{"formula": "tetragonal Ba3PbCa4Te8", "sg": "I4/mmm", "xc": "B3PW91", "calculated band gap [eV]": 2.89}